Ca_Hf-W_Hf in baddeleyite-type HfO2 (charge -2, spin 1, about C1 symmetry, nucleus: Hf with 7 O at 2.06 to 2.25 Å, 3.41 Å from the atom with the most spin) was studied in PBEsol on HSE06 geometries, where its local spin population from Voronoi analysis equals 0.009 electrons.